Calculated properties

PBEsol run on L10 CoPt [P4/mmm], ε_biax = +4.5% in the (001) plane, all other strains zero finished: mean NN distance = 2.684 Å, shortest Pt–neighbor distance in the first coordination shell = 2.684 Å, distance from platinum to the furthest atom in its first coordination sphere = 2.776 Å
HSE06+D3 run on rhombohedral S [R-3], at 8 GPa finished: a = 10.05 Å, length of lattice vector c = 3.672 Å, D_calc = 2.981 g/cc, mean NN distance = 2.029 Å, shortest S–neighbor distance in the first coordination shell = 2.029 Å, distance from sulfur to the furthest atom in its first coordination sphere = 2.029 Å [measured: S (epsilon rhombohedral (S6 rings), R-3) at ambient pressure: density 2.14 g/cm³; S (rhombohedral S6, R-3) at ambient pressure: a = 10.818, c = 4.28 Å (hexagonal axes)]
mBEEF run on RaAg2SiTe4 [I222] finished: orientationally averaged effective hole mass (harmonic average) = 0.315 m_e
r²SCAN run on YCoAlGa [Cmc2_1] finished: theoretical energy band gap = 0.0 eV